r²SCAN gives Mg₁₄AgIn in P4/mmm an ε_2^inter(3 eV) of 2.9 and an ε_2^inter(5 eV) of 0.68.